optB88-vdW gives rock-salt ZnO (space group Fm-3m, #225) a longitudinal speed of sound in a polycrystal of 6.950 km/s, a transverse speed of sound in a polycrystal of 3.684 km/s and an elastic Debye temperature of 570.0 K. In experiments on ZnO (P63mc), the transverse speed of sound is 2.945 km/s (300 K). In experiments on ZnO (hexagonal, point group 6mm, P63mc), the longitudinal speed of sound is 6400 m/s (single crystal, extensional mode). In experiments on ZnO (wurtzite, P63mc), the Debye temperature is 416 K (extrapolated to 0 K).